First-principles data

Within r²SCAN+rVV10//rev-vdW-DF2, Ni(iPr-dad)2 adsorbed on Al/Ni-terminated NiAl(110) precovered with 21.9 Ni per nm² (1.64 nm² cell, iPr-dad: 1,4-diisopropyl-1,4-diazabutadiene) (remark: the same calculation in rev-vdW-DF2 missed its lab check on clean surfaces; may include the slab's own magnetism) is found to have an E_ads (negative if bound) of -3.18 eV.
The band of the Si-N stretch of NH2 bonded to Si (one mode per cell) at the reacting site after the step N-H* + SiMe2(NMe2)2 → N-SiMe(NMe2)2* + CH4 on β-Si3N4(0001) with 6.0 NH2 and 6.0 NH per nm² (1.5 nm² cell) was studied in PBEsol (remark: not checked against measurements; the product may have lower forms; rough, from few k-points), where its in-plane infrared intensity Ix + Iy per cell equals 190 km/mol.